First-principles data

## Ba3Bi2 in Pnma
r2SCAN+rVV10 results
K0: 25 GPa

## FeNi2Au in Cmcm
r²SCAN results
magnitude of the spin polarization at the Fermi level: 48 %

## Cu4CoSc2AlF24 in P2/m
r2SCAN+U results
remark: the magnetic order is undecided
magnetization M: 0.12 μB per atom

## Li2IrTeSe5 in P1
r²SCAN results
heat of formation: -0.49 eV atom⁻¹

## SrFe2S4 in I422
r²SCAN results
max. AM spin splitting: 0.10 eV
mean altermagnetic band splitting: 0.019 eV
energy of the lowest non-altermagnetic order relative to the lowest altermagnetic order: 16.8 meV per magnetic atom

## WAl2As4 in P1
r2SCAN+rVV10 results
ρ_calc: 6.32 g cm⁻³
E_compound − E_competing phases: 102 meV/atom
cohesive energy per atom: 4.30 eV atom⁻¹
electronic density of states at the Fermi level N(EF): 0.16 per eV per atom

## Fe3CuAl6(001) surface in P4/mmm
r²SCAN results
surface energy γ: 1.45 J/m^2

## Lu6Co19Ru4 in F-43m
r²SCAN results
ρ_calc: 10.46 g cm⁻³
E_compound − E_competing phases: 26 meV/atom
cohesive energy per atom: 5.02 eV atom⁻¹
electronic density of states at the Fermi level N(EF): 0.75 per eV per atom

## K4NaBi11Fe12O38 in I-4m2
HSE results
theoretical minimum direct band gap: 2.46 eV

## Ba4Os3O12 in R-3m
r²SCAN results
ρ_calc: 8.33 g cm⁻³
E_compound − E_competing phases: -8 meV/atom
cohesive energy per atom: 5.62 eV atom⁻¹
electronic density of states at the Fermi level N(EF): 0.37 per eV per atom

## NaMnNbO3 in P3m1
r2SCAN+U results
magnetization M: 0.00 μB per atom

## Zn3AlCrN4 in P3m1
r²SCAN results
heat of formation: -0.46 eV atom⁻¹

## SnSb2Se3S in Pmc21
r2SCAN+rVV10 results
average volume per atom: 27.2 Å³ per atom

## Al2Si in P3
r²SCAN results
magnetization M: 0.00 μB per atom

## La2ZnNiS6 in P-1
r2SCAN+rVV10 results
ρ_calc: 4.87 g cm⁻³
E_compound − E_competing phases: 88 meV/atom
cohesive energy per atom: 4.87 eV atom⁻¹

## CuInO3 in R3c
r2SCAN+U results
ρ_calc: 6.94 g cm⁻³
E_compound − E_competing phases: 119 meV/atom